Calculated properties

Si4CGe3 (Pmm2, no. 25), neutral Si vacancy defect (Vac_Si) (next to 4 Ge), 32-atom cell, from the pure elements | PBEsol (remark: doubtful: it includes the strain energy of another functional's geometry) | defect formation enthalpy ΔH_f: 1.38 eV
intermetallic GaAg3 (Pm-3m, no. 221) | r2SCAN | density of states N(E) averaged over approximately E_F ± 0.4 eV: 0.320 states/eV per atom
ordered Cd0.5Zn0.5Te (P3m1, no. 156) | Stillinger-Weber (force field) | mean atomic volume: 31.0 Å³ per atom
Rb2PtAs2 (Cmcm), (100) surface, 13.2 Å film | r2SCAN | surface energy γ: 0.28 J/m²